Simulation summary

[r2SCAN+D3(BJ)] BiSbGeO5 [Cm] (remark: doubtful: it includes the strain energy of another functional's geometry): mixing enthalpy with respect to Cmc21 Bi2GeO5 and Cmc21 Sb2GeO5 = 6.157 meV per atom